First-principles data

Ti substituting for Ni at the Σ3 (111)[1-10] symmetric tilt grain boundary in CsCl-type NiAl, 7.04 solute atoms per nm² / PBEsol + Landauer transport (remark: the same calculation in r2SCAN missed its lab check on pure metals' clean boundaries; the solute changed the boundary's structure; may not be converged) / specific resistance added to the clean boundary's: 2.47 fΩ m² / specific resistance: 3.15 fΩ m² / mean electron reflection probability: 77.3 % / Landauer conductance per area: 0.2454 ×10¹⁵ S/m²